Calculated properties

compound  symmetry  case  method  remark  result
HfO2 (monoclinic, (001) orientation) on SiO2 (amorphous)  -  O vacancy (charge -2; 3.4 Å into the monoclinic HfO2 from the interface; nearest its centre are Hf at 1.8 Å, Hf at 2.0 Å and Hf at 2.1 Å) in a stack  PBEsol on HSE06 geometries  atoms' shifts narrowly missed their lab check; one small model of the interface  initial-state contribution to the defect-induced O 1s binding-energy shift of an atom 2.8 Å from the defect's center -0.28 eV; defect-induced O 1s BE shift without final-state effects (mean of 3 atoms 2.9 Å from the defect center) -0.31 eV; initial-state contribution to the defect-induced Hf 4f binding-energy shift of an atom 3.1 Å from the defect's center -0.39 eV; initial-state contribution to the defect-induced O 1s binding-energy shift of an atom 3.1 Å from the defect's center -0.37 eV; initial-state contribution to the defect-induced O 1s binding-energy shift of an atom 3.2 Å from the defect's center -0.41 eV; initial-state contribution to the defect-induced O 1s binding-energy shift of an atom 3.4 Å from the defect's center 0.01 eV
beta-Ga2O3  -  S substituting for O, charge +3, spin 1/2, on the O site with 3 Ga at a mean 1.91 Å, about C1 symmetry, nucleus: O with 3 Ga at 1.86 to 1.98 Å, 2.7 Å from the atom with the most spin  DFT-HSE06  this charge is never the stable one  p-orbital spin population in the atom's PAW sphere 0.060 electrons
interstitial O at the coincidence interface of Al-terminated θ-CuAl2(001) with N-terminated WC-type TaN(0001)  -  one solute atom per 1.08 nm², matched at 3:15 surface cells, rotated by 15°, TaN strained by 0.1% and -3.7%  DFT-PBEsol  not checked against measurements; an idealized interface, with no sites tried inside the TaN  ground-state-site segregation energy from an interstitial site in bulk CuAl2 (negative if energetically favourable) -0.83 eV
Mg3CdTe4  P-43m  As on Mg's site, an ordered alloy  DFT-HSE06  a charge may not be stable; a further charge may be stable  highest stable charge q 1 e; q_min (lowest stable charge state) -2 e
Hf0.5Zr0.5O2:Ce (Pca2₁, Ce on 12.5% of cation sites)  -  biaxially strained (-2%) (001) film, single Hf14Zr14Ce4O64 SQS, coherent polarization reversal through the tetragonal structure  r2SCAN+rVV10  -  volume per cation site at the transition state 33.56 Å³; calculated bandgap energy (at the transition state) 2.55 eV
rhombohedral AlLaO3  R-3c, no. 167  Ni substituting for Al, energetically preferred configuration in each charge state  DFT-HSE06  rough, as the host's stress is far from linear; the supercell may bias an open shell's anisotropy; it may have changed its form; not checked against measurements  strain-induced shift in formation energy under -2% in-plane biaxial strain on (001), q = -1, E_F = E_VBM 233 meV
a single Pt adatom at an A step (with a square microfacet) of Ag(111)  -  -  transition-state theory on RPBE with r2SCAN+rVV10's prefactor  the same calculation in r2SCAN+rVV10 missed its lab check on barriers; the adatom is metastable, as it's lower once it enters or rearranges the surface; only a scale, as the barrier is under 3 kT  terrace site-to-site jump frequency per path at 100 °C 9.5e+10 s⁻¹; terrace site-to-site jump frequency per path at 250 °C 2e+11 s⁻¹; terrace site-to-site jump frequency per path at 400 °C 3.1e+11 s⁻¹
bare Si(001)-(2×1) surface, biaxial strain +1.5%  -  neutral N atom on Si's site, periodic surface cell, 2.44 nm²  HSE06-D3(BJ)//r2SCAN+rVV10  r2SCAN+rVV10 missed its lab check; includes a rearrangement of the surface; its electronic state is in doubt  surface-layer segregation energy, referenced to the ninth layer, negative if favourable -2.34 eV; energy of the atom in the third layer between the dimer rows relative to the ninth layer 0.26 eV; segregation energy from layer 9 to layer 3 (beneath a dimer row), negative if favorable -1.31 eV; ΔE_seg (L9 → L4, trough site between dimer rows), <0 favourable 0.18 eV; segregation energy from layer 9 to layer 4 (beneath a dimer row), negative if favorable -1.50 eV; sixth-layer segregation energy, referenced to the ninth layer, negative if favourable 0.21 eV